molybdic anhydride (MoO3), atomically thin sheet, in-plane strain: +0.5%, biaxial; TPSS; ionization energy 8.56 eV
orthorhombic ordered AlP0.25As0.75 [No. 25], under biaxial strain of -0.8% in the (001) plane; PBEsol+D3(BJ); energy relative to the unstrained cell 0.970 meV/atom; mean in-plane stress, positive in tension -0.906 GPa
cubic chromium disilicide (CrSi2) [No. 225]; PW91; lowest optical phonon at the zone centre (negative if imaginary) 249.8 cm⁻¹
trigonal ScY2LaO6 [No. 156]; LAK; calculated smallest direct gap 4.255 eV
hexagonal WZrN2 [No. 174], under biaxial strain of -2% in the (0001) plane; r2SCAN; density of states within about 0.4 eV of the Fermi level 0.146 states/eV per atom; energy relative to the unstrained cell 19.16 meV/atom; mean in-plane stress, positive in tension -12.91 GPa
Hg2Zn2S3Se [P3m1]; r2SCAN (remark: doubtful: it includes the strain energy of another functional's geometry); formation energy -0.57 eV/atom
trigonal VTiZrN3 [No. 156], under biaxial strain of -2% in the (11-20) plane; MACE-MPA-0 (machine-learned potential); energy relative to the unstrained cell 11.35 meV/atom; mean in-plane stress, positive in tension -9.391 GPa
hexagonal AlTa3C2 [No. 194]; LAK; density of states within about 0.4 eV of the Fermi level 0.158 states/eV per atom